| Crystal | Symmetry | System | Method | Remark | Result | measured |
|---|---|---|---|---|---|---|
| hexagonal Si₂W | P6₂22, No. 180 | uniaxial strain ∥ [112̄0]: -0.8% | r2SCAN meta-GGA | - | c-axis length 6.625 Å; D_calc 10.01 g/cc; average distance from each atom to its closest neighbor 2.564 Å; minimum first-shell distance around Si 2.558 Å; largest Si–ligand distance in the first coordination shell 2.671 Å; strain averaged over the two transverse directions 0.157 % | unstrained Si2W (CrSi2 type (C40), P6222): density 10.12 g/cm³ (X-ray density); unstrained Si2W (CrSi2 type, hexagonal, P6222): a = 4.614, c = 6.414 Å (300 K) |
| rutile-type O₂W | - | -1% (100) biaxial strain | r2SCAN meta-GGA | - | c-axis length 2.646 Å; D_calc 10.98 g/cc; average distance from each atom to its closest neighbor 1.962 Å; minimum first-shell distance around W 1.962 Å; largest W–ligand distance in the first coordination shell 2.039 Å; (100) out-of-plane strain 1.086 % | unstrained O2W (monoclinic, P21/c): density 10.8 g/cm³ (298 K) |
| Pd₇Ti | I4/mmm, No. 139 | +1.2% (100) biaxial strain | r2SCAN meta-GGA | - | c-axis length 15.80 Å; D_calc 11.00 g/cc; average distance from each atom to its closest neighbor 2.717 Å; minimum first-shell distance around Ti 2.698 Å; largest Ti–ligand distance in the first coordination shell 2.754 Å; (100) out-of-plane strain -1.633 % | - |
| MgP4O8 | P-1 | - | r2SCAN meta-GGA | doubtful: two programs disagree under PBEsol | c-axis length 6.208 Å | - |